- CuAu-I ordered In0.5Ga0.5As, substitutional Te impurity at the As site (Te_{As}), (001) layers occupied alternately by In and Ga (in practice a mostly random solid solution), charge q = +1: r2SCAN (remark: such values missed their lab check; one k-point can split like atoms by about 0.3 eV) initial-state As 3d binding-energy shift from the perfect crystal (mean over 4 atoms 4.0 Å from the defect's centre) 0.26 eV, initial-state As 3d binding-energy shift from the perfect crystal (mean over 4 atoms 4.2 Å from the defect's centre) 0.25 eV, initial-state As 3d binding-energy shift from the perfect crystal (mean over 3 atoms 4.4 Å from the defect's centre) 0.24 eV
- GaAs, Zn–S defect pair (Zn_{Ga}–S_{As}), charge state 0: r2SCAN (remark: such values missed their lab check; one k-point can split like atoms by about 0.3 eV) initial-state As 3d binding-energy shift from the perfect crystal (mean over 3 atoms 3.1 Å from the defect's centre) -0.30 eV, initial-state As 3d binding-energy shift from the perfect crystal (mean over 5 atoms 4.2 Å from the defect's centre) 0.07 eV, initial-state As 3d binding-energy shift from the perfect crystal (mean over 3 atoms 5.0 Å from the defect's centre) 0.10 eV
- AlAs, substitutional Be impurity at the Al site (Be_{Al}), charge state -1: r2SCAN (remark: such values missed their lab check; one k-point can split like atoms by about 0.3 eV) initial-state As 3d binding-energy shift from the perfect crystal (mean over 4 atoms 2.3 Å from the defect's centre) -0.58 eV